crystal & case & method & remark & formation energy of the defect in the +1 charge state [eV] & formation energy of the defect in the -1 charge state [eV] \\
\hline
substitutional N at the O site in a-InGaZnO with In:Ga:Zn = 2:1:2 & Fermi level at the conduction band edge, reference states ½N$_{2}$ and ½O$_{2}$, oxygen site with original nearest neighbors Ga (1.82 Å) and In (2.17, 2.27, 2.31 Å) & HISS & a learned potential made the glass; not checked against measurements, and a related check on crystals missed; one site in one model & 6.38 & 3.26 \\